{"formula": "HfBr4 adsorbed on β-Si3N4(0001) with 6.0 F and 6.0 NH per nm²", "case": "coverage 0.67 per nm², intact", "xc": "r²SCAN+rVV10", "shortest bond from adsorbate Hf to surface F [Å]": 2.48, "largest change in Br-Hf bond length on adsorption [Å]": 0.048}